{"compound": "tetragonal Pb3SnTe4 (lead tin telluride)", "space_group": "P4/mmm, no. 123", "method": "PBE", "atomic volume [A^3/atom]": 34.8}
{"compound": "MgPb3Se4", "space_group": "R-3m", "system": "neutral Mg vacancy, 32-atom cell, from the pure elements", "method": "rSCAN", "remark": "doubtful: it includes the strain energy of another functional's geometry", "defect formation energy [eV]": 3.64}